{"formula": "NaAc₃GeS₃", "sg": "Pm-3m", "xc": "DFT-r2SCAN", "volume [Å3/atom]": 30.0}
{"formula": "Ca₂ZnH₆", "sg": "P4₂/mnm", "xc": "HSEsol", "ΔH_f [eV/atom]": -0.27}
{"formula": "Fe₁₃O₂₀", "sg": "P2₁/c", "xc": "r2SCAN+U", "modulus of rigidity [GPa]": 89, "elastic modulus [GPa]": 233}
{"formula": "Cs₂Ta₂W₉S₂₂", "sg": "Amm2", "xc": "optB88-vdW", "volume [Å3/atom]": 25.3}
{"formula": "Y₂BiO", "sg": "P4/nmm", "xc": "DFT-r2SCAN", "volume [Å3/atom]": 22.4}
{"formula": "Ti3BN", "sg": "C2/m", "case": "(100) surface", "xc": "DFT-r2SCAN", "workfunction [eV]": 3.68}
{"formula": "LaGd₅Al₆O₁₈", "sg": "P2₁/m", "xc": "DFT-r2SCAN", "ΔH_f [eV/atom]": -3.58}
{"formula": "Ba₂Sc₆C₃Te₆", "sg": "P-31m", "xc": "DFT-r2SCAN", "modulus of rigidity [GPa]": 20, "elastic modulus [GPa]": 54}